Calculated properties

In experiments on TiB2 (P6/mmm), the density is 4.48 g/cm³ (bulk ceramic). According to PBEsol, hexagonal TiB2 has a crystallographic density D_x of 4.60 g/cc, a formation energy ΔE_cp relative to the most competing phases of -266 meV/atom and a DOS(E_F) of 0.13 per eV per atom.
At the G₀W₀@r2SCAN level, Na2CsBO3 in Pmmn shows a smallest direct quasiparticle gap from G0W0 on top of r2SCAN of 6.72 eV and an energy difference between the lowest direct and fundamental quasiparticle gaps (G₀W₀, r²SCAN starting point) of 0.08 eV.
At the r2SCAN level, Sn6In3Rh7 in P-31m shows a formation enthalpy of -0.41 eV atom⁻¹.
At the LDA level, PbCd3Hf4N2 in P-3m1 shows a rigidity modulus of 68 GPa and a Young's modulus of 174 GPa.